crystal	case	theory	remark	stable defect charge at E_F − E_V = 0, with E_V that of InP [e]	q(E_F = E_CBM), InP [e]
vacancy on the P site near the interface of Al2O3 and In-terminated InP (001)	at 8.0 Å into InP off interface 1, the cation-terminated InP (001) upper face bordering Al2O3, with bonds to 4 In	r²SCAN	one site in one model; shallow levels aren't counted	1	-1